DFT results

LuSeO<sub>3</sub>F (P-1) by HSE06 hybrid DFT (remark: doubtful) -> theoretical smallest direct gap 5.633 eV
InSe (I4/mmm), -3% biaxial strain in the (110) plane, other dimensions held by MVS -> theoretical smallest direct gap 1.825 eV; vs expt.: unstrained InSe (rhombohedral, R3m): smallest direct gap = 1.35 eV
In<sub>3</sub>AlGaPAs<sub>4</sub> (C2), -1.5% biaxial strain in the (100) plane by PBE0-1/3 -> theoretical smallest direct gap 2.214 eV
SrZrO<sub>3</sub> (Cmcm), +1.8% shear strain between [100] and [001] by HSE06 hybrid DFT -> theoretical smallest direct gap 5.103 eV, E<sub>strained</sub> − E<sub>unstrained</sub> 1.251 meV/atom, stress in shear 1.607 GPa
Pb<sub>2</sub>CdZnSe<sub>4</sub> (Pm) by DSH -> theoretical smallest direct gap 2.711 eV
K2CaPbBr6 (Fm-3m) by DSH -> theoretical smallest direct gap 5.904 eV, median optical transition energy E<sub>med</sub> 9.387 eV
ilmenite-type ZnSiO<sub>3</sub>, +3.6% uniaxial strain along [0001], other dimensions held by HSE06 hybrid DFT -> theoretical smallest direct gap 5.594 eV, E<sub>strained</sub> − E<sub>unstrained</sub> 10.19 meV/atom, uniaxial tensile stress (negative in compression) 9.602 GPa
CdAs<sub>2</sub> (I4<sub>1</sub>22), +1% biaxial strain in the (110) plane by sX-LDA -> theoretical smallest direct gap 1.108 eV, median optical transition energy E<sub>med</sub> 3.260 eV